t-phase (P42/nmc) Hf₀.₅Zr₀.₅O₂ with La and Y dopants on 3.12% and 3.12% of the cation sites and compensating vacancies on 1.56% of the O sublattice, σ = 0, single SQS configuration, Hf₁₅Zr₁₅LaYO₆₃ by r2SCAN+rVV10 (remark: the tetragonal cell is distorted, and is tetragonal only on average; the cell is held, and may deform if free) -> average transverse effective charge Z*T of La 4.22 e, average transverse effective charge Z*T of Hf 5.26 e, average transverse effective charge Z*T of Zr 5.37 e, average transverse effective charge Z*T of Y 4.02 e, average transverse effective charge Z*T of O -2.66 e
t-HfO₂:La (P42/nmc) with 12.5% La on the cation sublattice and 3.12% charge-compensating V_O on the O sublattice, polar-phase (111) in-plane lattice, ε∥ = +2%, this phase in its lowest-energy epitaxial orientation, single quasirandom Hf₂₈La₄O₆₂ supercell by r2SCAN+rVV10 (remark: the tetragonal cell is distorted, and is tetragonal only on average) -> average transverse effective charge Z*T of La 4.22 e, average transverse effective charge Z*T of Hf 5.16 e, average transverse effective charge Z*T of O -2.60 e
La-doped t-ZrO₂ (P42/nmc) with 6.25% cation substitution, 1.56% charge-compensating and 3.12% uncompensated O vacancies per O site, σ = 0, single SQS configuration, Zr₃₀La₂O₆₁ by r2SCAN+rVV10 -> average transverse effective charge Z*T of La 4.28 e, average transverse effective charge Z*T of Zr 5.30 e, average transverse effective charge Z*T of O -2.75 e
polar orthorhombic (Pca21) Hf0.5Zr0.5O2 with La on 6.25% of the cation sites, Al on 6.25% of the cation sites and compensating vacancies on 3.12% of the O sites, stress-free, one quasi-random Hf14Zr14La2Al2O62 cell by r2SCAN+rVV10 (remark: the polar phase is strongly distorted) -> average transverse effective charge Z*T of La 4.22 e, average transverse effective charge Z*T of Hf 5.14 e, average transverse effective charge Z*T of Zr 5.27 e, average transverse effective charge Z*T of Al 3.35 e, average transverse effective charge Z*T of O -2.60 e
Hf₀.₅Zr₀.₅O₂:(La,W) in the polar Pca2₁ phase, on 12.5% and 6.25% of cation sites respectively, σ = 0, single SQS configuration, Hf₁₃Zr₁₃La₄W₂O₆₄ by r2SCAN+rVV10 -> average transverse effective charge Z*T of La 4.35 e, average transverse effective charge Z*T of Hf 5.29 e, average transverse effective charge Z*T of Zr 5.34 e, average transverse effective charge Z*T of W 6.47 e, average transverse effective charge Z*T of O -2.63 e
La/Ta co-doped tetragonal Hf₀.₅Zr₀.₅O₂ (P42/nmc) with 6.25% La and 6.25% Ta on the cation sites, polar-phase (001) in-plane lattice, ε∥ = 0%, this phase in its lowest-energy epitaxial orientation, single quasirandom Hf₁₄Zr₁₄La₂Ta₂O₆₄ supercell by r2SCAN+rVV10 (remark: the tetragonal cell is distorted, and is tetragonal only on average) -> average transverse effective charge Z*T of La 4.27 e, average transverse effective charge Z*T of Hf 5.31 e, average transverse effective charge Z*T of Zr 5.39 e, average transverse effective charge Z*T of Ta 6.22 e, average transverse effective charge Z*T of O -2.67 e
t-HfO₂:La (P42/nmc) with 6.25% La on the cation sublattice and 1.56% charge-compensating V_O on the O sublattice, polar-phase (111) in-plane lattice, ε∥ = +2%, this phase in its lowest-energy epitaxial orientation, single quasirandom Hf₃₀La₂O₆₃ supercell by r2SCAN+rVV10 (remark: the tetragonal cell is distorted, and is tetragonal only on average) -> average transverse effective charge Z*T of La 4.21 e, average transverse effective charge Z*T of Hf 5.17 e, average transverse effective charge Z*T of O -2.60 e
ZrO₂:(La,Nb) in the polar Pca2₁ phase, on 12.5% and 12.5% of cation sites respectively, σ = 0, single SQS configuration, Zr₂₄La₄Nb₄O₆₄ by r2SCAN+rVV10 (remark: the polar phase is strongly distorted; the cell is held, and may deform if free) -> average transverse effective charge Z*T of La 4.32 e, average transverse effective charge Z*T of Zr 5.44 e, average transverse effective charge Z*T of Nb 6.24 e, average transverse effective charge Z*T of O -2.70 e
La/Ta co-substituted ZrO₂ (monoclinic, P21/c) with cation fractions of 6.25% and 6.25%, respectively, polar-phase (001) in-plane lattice, ε∥ = -2%, this phase in its lowest-energy epitaxial orientation, single quasirandom Zr₂₈La₂Ta₂O₆₄ supercell by r2SCAN+rVV10 -> average transverse effective charge Z*T of La 4.38 e, average transverse effective charge Z*T of Zr 5.33 e, average transverse effective charge Z*T of Ta 6.36 e, average transverse effective charge Z*T of O -2.67 e